[PET-OMAD-S (machine-learned potential)] ordered Sn0.5Ge0.5 (space group I-4m2), P = 4 GPa: volume per atom = 21.4 Å^3/atom
[DFT (PBE)] InGaAsSb (space group P3m1), (0001)-plane biaxial strain: -0.5%: volume per atom = 29.8 Å^3/atom
[Stillinger-Weber (force field)] ordered CdSe0.4Te0.6 (space group I-4m2): volume per atom = 31.4 Å^3/atom
[DFT (PBEsol)] Sc2AlInN4 (space group C2): volume per atom = 10.9 Å^3/atom